Calculated properties

[r²SCAN] Rb2PbGe2Te4 (C2/m): electron effective mass m* = 0.24 mₑ